Simulation summary

At the DFT (r2SCAN) level, intermetallic WIr (P4/mmm, #123) shows a product of resistivity and electron mean free path in the ab plane of 7.577 10⁻¹⁶ Ω m² and a ρ × λ parallel to the c axis of 10.17 10⁻¹⁶ Ω m².
According to DFT-PBEsol, intermetallic V3Ru (Cmcm, #63) (same cell size and shape as Ti3Ru) has an electrical resistivity at 300 K of 19.7 μΩ-cm.
At the LAK level, intermetallic Mg2Ga (P4/nmm, #129) shows a DOS within ~0.2 eV of E_F of 0.320 states/eV per atom.
At the DFT (r2SCAN) level, Cd3MgS2Se2 (R3m, #160) ((0001) biaxial strain, ε = +2%) shows a lowest optical phonon frequency at Γ (imaginary shown as negative) of 39.76 cm^-1.
According to hybrid DFT (HSE06), 4H-SiC (P63mc) (+3% shear strain between [0001] and [1-100]) has a calculated bandgap of 2.99 eV. In the lab, unstrained SiC (4H, P63mc) shows a band gap of 3.26 eV (300 K).
According to DFT (r2SCAN), Cd3WN4 (I-42m) has a CBM effective mass of 0.72 mₑ.
According to DFT (r2SCAN), intermetallic Sc2TiMnAu8 (I4/mmm, #139) has a magnetization M of 0.38 μB per atom.
At the DFT-PBEsol level, Sr2BiInS5 (strontium bismuth indium sulfide) (Cmc21, #36) shows an ε_∞ (isotropic average) of 7.591 and an isotropically averaged refractive index n(λ → ∞) of 2.755.
At the hybrid DFT (HSE06) level, HgPb5Se4Te2 (P-6m2, #187) shows a calculated minimum direct band gap of 1.173 eV.
At the DFT (r2SCAN) level, GaAl2InAs2Sb2 (Pm, #6) ((010)-plane biaxial strain: +1.5%, cell clamped out of plane) shows a mean nearest-neighbor separation of 2.562 angstrom, a minimum first-shell distance around As of 2.462 angstrom and a longest As–X distance (X = first-shell neighbor) of 2.648 angstrom.
According to DFT-PBEsol, intermetallic Ag2CuSn (Amm2, #38) has a formation energy of 0.16 eV atom⁻¹.
At the GAM level, intermetallic TiAuAl (P-6m2, #187) shows a DOS within ~0.2 eV of E_F of 0.806 states/eV per atom, a mean Fermi velocity ⟨v_F⟩ of 3.032 10⁵ m/s, a direction-averaged Drude plasma frequency of 3.704 eV, a ħω_p,ab of 2.670 eV, a c-axis unscreened plasma energy of 5.186 eV and a ⟨ρλ⟩ (orientational average) of 13.34 10⁻¹⁶ Ω m².